Calculated properties

Compound  Case  Method  Remark  Adsorption energy (negative if bound) [eV]
SiH3(NMe2) adsorbed on bare NiSi(010), in the setting Pnma, whose b is the shortest axis  molecular adsorption, coverage 0.89 nm⁻²  rev-vdW-DF2  not checked against measurements; may include a relaxation of the slab itself; the thin slab distorts; the surface is metastable, as it has a lower form  -1.91
SiHMe3 adsorbed on Si(110), with one H on each top Si atom  molecular adsorption, coverage 0.80 nm⁻²  rev-vdW-DF2//r2SCAN+rVV10  not checked against measurements  -0.28